Computed values

Li2Cu2TeO6 (space group C2/m); r²SCAN; maximum atom-resolved spin moment: 0.653 μ_B
PbCl2-type EuCl2(010) surface, 8.8 Å thick; vdW-DF2; maximum atom-resolved spin moment: 6.654 μ_B
CuMg2As2O8(001) surface (space group P-1), 12.4 Å thick; HISS; maximum atom-resolved spin moment: 0.794 μ_B
NiCsBr3 (space group P6_3/mmc); r2SCAN+rVV10; maximum atom-resolved spin moment: 1.550 μ_B